DFT results

## Cs3AsBr6 [P21/c]
r2SCAN+rVV10 results
computed energy band gap: 3.30 eV

## CaHI [P4/nmm]
HSE results
computed energy band gap: 4.12 eV